Simulation summary

| Crystal | Case | Functional | Remark | Effective coordination number in cation layer 1 (counted from the surface, mean of both faces) | Effective coordination number in cation layer 2 (counted from the surface, mean of both faces) | Effective coordination number in cation layer 3 (counted from the surface, mean of both faces) |
|---|---|---|---|---|---|---|
| Pca2_1 HfO2 (010) slab in vacuum (6 cation layers) | top and bottom surfaces each with 2 adsorbed H2O per 26 Å² cell, polar direction c | r2SCAN+rVV10 | not checked against measurements | 6.8 | 6.8 | 6.8 |